Simulation summary

crystal; symmetry; case; theory; result
ordered CrSe₀.₅Te₀.₅; No. 31; ε_[100] = +0.8%, uniaxial; DFT-PBEsol; "distance from selenium to the furthest atom in its first coordination sphere 2.609 angstrom; mean transverse normal strain -0.350 %"
CdSeO₃; No. 62; +1.6% (010) biaxial strain; DFT-PBEsol; "distance from selenium to the furthest atom in its first coordination sphere 1.740 angstrom; out-of-plane strain normal to (010) -1.915 %"
ordered W₀.₂₅Mo₀.₇₅Se₀.₅Te₁.₅; No. 6; +1% (001) biaxial strain; rev-vdW-DF2; "distance from selenium to the furthest atom in its first coordination sphere 2.571 angstrom; out-of-plane strain normal to (001) -0.528 %"
HgBaGeSe₄; No. 40; -; DFT-r2SCAN; distance from selenium to the furthest atom in its first coordination sphere 2.568 angstrom
TiZr₂SSe₅; No. 8; at p = 4 GPa; r2SCAN+D3(BJ); "distance from selenium to the furthest atom in its first coordination sphere 2.666 angstrom; (V − V0)/V0 -8.535 %"
SnSSe; No. 12; ε_[010] = +1%, uniaxial; PBE+D3(BJ); "distance from selenium to the furthest atom in its first coordination sphere 2.710 angstrom; mean transverse normal strain -0.310 %"
Sn₃S₂Se; No. 12; ε_[001] = -1%, uniaxial; rev-vdW-DF2; "distance from selenium to the furthest atom in its first coordination sphere 3.013 angstrom; mean transverse normal strain 0.307 %"
Cd₃SSe₂; No. 8; ε_[001] = -1.5%, uniaxial; DFT-r2SCAN; "distance from selenium to the furthest atom in its first coordination sphere 2.671 angstrom; mean transverse normal strain 0.488 %"
ordered Hg₀.₃₇₅Zn₀.₆₂₅Se; No. 6; -1% (001) biaxial strain; DFT-PBE; "distance from selenium to the furthest atom in its first coordination sphere 2.687 angstrom; out-of-plane strain normal to (001) 0.718 %"